At the r2SCAN+rVV10 level, the reaction O-[C3H9Si]* + Zr(NMe2)4 → O-Zr(NMe2)3* + [C3H9Si]NMe2 (Zr(NMe2)4 = tetrakis(dimethylamido)zirconium) at a full inhibitor layer of (dimethylamino)trimethylsilane (bound by SiMe3(NMe2) + H* → SiC3H9* + C2H7N; 2.8 per nm²) on OH-terminated amorphous SiO₂ (4.1 OH nm⁻²) (1.45 nm² supercell) (remark: one patch of a glass that a learned potential made; the slab has a lower form) shows a QTAIM charge of the reacting O atom at the transition state of -1.68 e, a QTAIM charge of the reacting Si atom at the transition state of 2.96 e, a QTAIM charge of the reacting Zr atom at the transition state of 2.33 e and a QTAIM charge of the reacting N atom at the transition state of -1.22 e. At the r2SCAN+rVV10 level, the etch step CF4(g) → CF2 (on 1 O) + 2 F (each on 1 Al) (CF4 breaking its C-F bond) on bare α-Al2O3(0001) (1.37 nm² cell) shows a Bader atomic charge of the reacting oxygen atom in the transition-state structure of -1.62 e, a Bader atomic charge of the reacting aluminum atom in the transition-state structure of 2.59 e, a Bader atomic charge of the reacting carbon atom in the transition-state structure of 2.62 e and a Bader atomic charge of the reacting fluorine atom in the transition-state structure of -0.85 e.